LaCo2B2 (I4/mmm) by GGA-PBE → DOS near E$_F$ (about ±0.2 eV) 0.440 states/eV per atom, Drude plasma energy ħω_p averaged over directions 3.788 eV, ab-plane unscreened plasma frequency 3.480 eV, unscreened plasma frequency along c 4.338 eV, orientationally averaged ρλ figure of merit 14.34 10⁻¹⁶ Ω m², ρλ perpendicular to the c-axis 16.61 10⁻¹⁶ Ω m²
Au$_2$LaMn (P4/mmm, No. 123), (001)-plane biaxial strain: +2% by GGA-PBEsol → DOS near E$_F$ (about ±0.2 eV) 0.714 states/eV per atom, mean carrier speed at the Fermi energy 4.109 10⁵ m/s, spin polarization near the Fermi level -33.90 %, max. atomic spin moment m$_s$ 3.946 Bohr magnetons, energy relative to the unstrained structure 4.974 meV/atom, mean biaxial stress (tension positive) 1.691 GPa
PtTe (R-3m) by DFT-LDA → DOS near E$_F$ (about ±0.2 eV) 0.492 states/eV per atom, mean carrier speed at the Fermi energy 7.863 10⁵ m/s
NbPtSi$_2$ (P2$_1$/m, No. 11), under 6 GPa pressure by GGA-PBE → DOS near E$_F$ (about ±0.2 eV) 0.410 states/eV per atom
CSiSnTa (Pmm2, No. 25), under 10 GPa pressure by AM05 → DOS near E$_F$ (about ±0.2 eV) 0.516 states/eV per atom, mean carrier speed at the Fermi energy 4.036 10⁵ m/s
Ge$_2$OTeZr$_2$ (P4mm, No. 99) by DFT-LDA (remark: doubtful: the average over energy may be far from the value at the Fermi level itself, and can even change the other way) → DOS near E$_F$ (about ±0.2 eV) 0.169 states/eV per atom
GaGe$_2$SbTe$_5$ (P3m1, No. 156), biaxially strained by +2% in the (0001) plane, cell otherwise fixed by TPSS (remark: doubtful) → DOS near E$_F$ (about ±0.2 eV) 0.246 states/eV per atom
N$_4$TiV$_2$Zr (Pmm2, No. 25) by GGA-PBEsol → DOS near E$_F$ (about ±0.2 eV) 0.614 states/eV per atom